Calculated properties

crystal  space group  functional  result
Y₃Ni₂IrIn₃ intermetallic  P6̄2m  r2SCAN  total DOS at the Fermi energy calculated with SOC 0.83 per eV per atom
Ba₆Pd₂PtAg intermetallic  R3  r2SCAN  total DOS at the Fermi energy calculated with SOC 0.64 per eV per atom
titanium vanadium telluride Ti₂VTe₄  C2/m  r²SCAN+rVV10  total DOS at the Fermi energy calculated with SOC 0.21 per eV per atom
Cu₂HfGa intermetallic  P6₃/mmc  r2SCAN  total DOS at the Fermi energy calculated with SOC 0.38 per eV per atom
MgRu₂Sn intermetallic  Fm3̄m  r2SCAN  total DOS at the Fermi energy calculated with SOC 0.86 per eV per atom
HfTaCr intermetallic  Imma  r2SCAN  total DOS at the Fermi energy calculated with SOC 1.09 per eV per atom; atomization energy per atom with SOC 5.62 eV atom⁻¹
tantalum chromium aluminum carbide TaCr₃Al₂C₂  P3m1  r2SCAN  total DOS at the Fermi energy calculated with SOC 0.51 per eV per atom; atomization energy per atom with SOC 5.25 eV atom⁻¹
SrZrPt intermetallic  P4/nmm  r2SCAN  total DOS at the Fermi energy calculated with SOC 0.86 per eV per atom